First-principles data

Sr2Rh5Zn5 [#47] was studied in SOGGA, where its mean density of states in a window of roughly ±0.4 eV centred on E_F equals 0.657 states/eV per atom.

Within rVV10, Mo3VS6Se2 [#44] (remark: doubtful) is found to have a mean density of states in a window of roughly ±0.4 eV centred on E_F of 0.345 states/eV per atom.

Within SOGGA11, a neutral missing molybdenum atom (site 5 of 5) in Mo12PtSi3 [#47] (32-site supercell) is found to have a mean density of states in a window of roughly ±0.4 eV centred on E_F of 0.633 states/eV per atom.

A titanium-for-niobium substitution in NbRu2Ni [#123] (1 in every 8 substituted) was studied in HSE06, where its mean density of states in a window of roughly ±0.4 eV centred on E_F equals 0.587 states/eV per atom.